Calculated properties

* Sr₂CaPd₃P₃ [P6̄2m, #189]: DFT (r2SCAN) net magnetic moment μ 0.00 μ_B/atom
* YIrB2 [Pnma]: DFT (r2SCAN) net magnetic moment μ 0.00 μ_B/atom
* Li2ZnGeO4 [Pc]: DFT (r2SCAN) net magnetic moment μ 0.00 μ_B/atom
* Na₂Te₅ [P1̄, #2]: r2SCAN+rVV10 net magnetic moment μ 0.00 μ_B/atom
* Sr₂Ni₅Si₃ [P2₁/m, #11]: r2SCAN+rVV10 net magnetic moment μ 0.00 μ_B/atom
* KNaB₂O₄ [R3̄, #148]: DFT (r2SCAN) net magnetic moment μ 0.00 μ_B/atom
* Nb₅Se₄ [I4/m, #87]: r2SCAN+rVV10 net magnetic moment μ 0.00 μ_B/atom
* K₂LiCuF₆ [Fm3̄m, #225]: DFT (r2SCAN) net magnetic moment μ 0.00 μ_B/atom
* CaC₆ [P6₃/mmc, #194]: DFT (r2SCAN) net magnetic moment μ 0.00 μ_B/atom
* Li₂PdAg₂ [I4/mmm, #139]: DFT (r2SCAN) net magnetic moment μ 0.00 μ_B/atom
* MgB₂C₂ [P3̄m1, #164]: DFT (r2SCAN) net magnetic moment μ 0.00 μ_B/atom
* Ho3GaC [Pm-3m]: DFT (r2SCAN) (remark: 4f moments left out) net magnetic moment μ 0.00 μ_B/atom
* RuOsGe₃ [P4̄c2, #116]: r2SCAN+rVV10 net magnetic moment μ 0.00 μ_B/atom
* RbTaO2(OH)2 [Pmn21]: DFT (r2SCAN) net magnetic moment μ 0.00 μ_B/atom
* SrPb₂As₂ [P3̄m1, #164]: DFT (r2SCAN) net magnetic moment μ 0.00 μ_B/atom
* Mg₂Al [P6̄2m, #189]: DFT (PBEsol) net magnetic moment μ 0.00 μ_B/atom